[HSE06] PdCuSc2 [Fm-3m], on the lattice of PdCuAl2: calculated band gap E_g = 0.00 eV